DFT results

orthorhombic Sn3Ce4O4 (Amm2) by r²SCAN => magnetization M 0.00 Bohr magnetons per atom
monoclinic Zr6As2O (C2/m) by r²SCAN => magnetization M 0.00 Bohr magnetons per atom
orthorhombic AlGaMn (Amm2) by r²SCAN => magnetization M 0.00 Bohr magnetons per atom
BaRuGa3 (Cmcm) by r²SCAN => magnetization M 0.00 Bohr magnetons per atom
hexagonal Rh3CaGe2 (P6/mmm) by r²SCAN => magnetization M 0.00 Bohr magnetons per atom
rhombohedral CaSiB2O6 (R-3) by HSE06 => magnetization M 0.00 Bohr magnetons per atom
monoclinic ordered Ag2CdSiSe0.25S3.75 (Cm) by r2SCANh => magnetization M 0.00 Bohr magnetons per atom
monoclinic InBi3S6 (P2_1/m) by optB86b-vdW => magnetization M 0.00 Bohr magnetons per atom
ZnBe3Se4 (P-43m) by r2SCAN+rVV10 => magnetization M 0.00 Bohr magnetons per atom
rock-salt CaO (Fm-3m) by r²SCAN => magnetization M 0.00 Bohr magnetons per atom
monoclinic PtMo2P (C2/m) by r²SCAN => magnetization M 0.00 Bohr magnetons per atom
orthorhombic CrScC2 (Pnma) by PBEsol => magnetization M 0.00 Bohr magnetons per atom
monoclinic MoErO4Cl (C2/m) by r²SCAN (remark: 4f moments left out) => magnetization M 0.00 Bohr magnetons per atom
trigonal C5N6 (P3_221) by r²SCAN => magnetization M 0.00 Bohr magnetons per atom
triclinic Al16Ag15KTe8Se24 (P1) by HSEsol => magnetization M 0.00 Bohr magnetons per atom
kesterite-type ZnAg2GeSe4 by r²SCAN => magnetization M 0.00 Bohr magnetons per atom
rhombohedral GaFe8Hf3 (R3m) by r²SCAN => magnetization M 1.28 Bohr magnetons per atom
rock-salt CaSe (Fm-3m) by r²SCAN => magnetization M 0.00 Bohr magnetons per atom
rhombohedral Al6NiLa2Si4 (R-3m) by r²SCAN => magnetization M 0.00 Bohr magnetons per atom
Hf3CP (Cmcm) by r²SCAN => magnetization M 0.00 Bohr magnetons per atom
TiMnSn4 (P6222) by r²SCAN => magnetization M 0.50 Bohr magnetons per atom
tetragonal Pd5MgSi (P4/mmm) by r²SCAN => magnetization M 0.00 Bohr magnetons per atom
orthorhombic SnHfO4 (Cmmm) by HSE06 => magnetization M 0.00 Bohr magnetons per atom
MgHfO3 (R3c) by HSE06 => magnetization M 0.00 Bohr magnetons per atom